the gas-phase oxidative addition Ru(CH2CHCH2)2 + CH3CH2I → Ru(CH2CHCH2)2(C2H5)I by ωB97X-D3(BJ) => Hirshfeld stockholder charge of the first reactant's ruthenium atom 0.36 e, C–I interatomic distance for the bond undergoing reaction in the second reactant 2.13 Å, C–I Mayer bond order in the second reactant (reacting bond) 1.03, C Hirshfeld charge (reaction site, second reactant) -0.08 e
gas-phase oxidative addition Ru(acac)2(CO) + N2H4 → Ru(acac)2(NH2)2(CO), acac: acetylacetonate by ωB97X-D3(BJ) => Hirshfeld stockholder charge of the first reactant's ruthenium atom 0.49 e, d(N–N) of the reacting bond in the second reactant 1.42 Å, Mayer bond index of the reacting N–N bond of the second reactant 1.08, N Hirshfeld charge (reaction site, second reactant) -0.23 e
the gas-phase reaction Ru(acac)2(CO) + cyclo[NHSiH2NHSiH2] → RuH(cyclo[NSiH2NHSiH2])(acac)2(CO), second reactant: a molecular model of a silazane ring of two Si; surface modeled: silicon nitride; acac: acetylacetonate by ωB97X-D3(BJ) => Hirshfeld stockholder charge of the first reactant's ruthenium atom 0.49 e
gas-phase reaction Ru(acac)2(CO) + SiH3NHSiH3 → RuH(N(SiH3)2)(acac)2(CO), second reactant: a molecular model of an imide bridge; surface modeled: silicon nitride; acac: acetylacetonate by ωB97X-D3(BJ) => Hirshfeld stockholder charge of the first reactant's ruthenium atom 0.49 e, H–N interatomic distance for the bond undergoing reaction in the second reactant 1.01 Å, H–N Mayer bond order in the second reactant (reacting bond) 0.91